Computed values

Lu3O4I (space group Cmcm) by hybrid DFT (HSE06) → theoretical least direct gap 5.58 eV
K2Mn3F12 (space group R-3m) by PBE+U → strongest infrared line 567 cm⁻¹, strength of the strongest infrared line 2164 km/mol per formula unit, strength per volume of all the infrared lines 17.75 km/mol per Å³, share of the strongest infrared line in the strength of all 47 %, highest vibration at Γ, without the longitudinal shift 639 cm⁻¹
Mn2SnSeS3 (space group Amm2) by DFT (r2SCAN) → magnetic moment 0.00 μB/atom
Rb2AgInBr6 (space group I4/m) by r2SCAN+rVV10 → formation energy -1.32 eV/atom
KNaCdTe2 (space group P3m1) by HSEsol → volume 33.4 Å³/atom
VWB2 (space group Amm2) by DFT (PBE) → bulk modulus 310 GPa
Y2Se3 (space group Cmmm) by r2SCAN+rVV10 → formation energy -1.99 eV/atom
ordered Ba0.5Sr0.5FeO3 (space group R-3m) by DFT (r2SCAN) → density 5.75 g/cm³, energy above competing phases 17 meV/atom, cohesive energy 5.28 eV/atom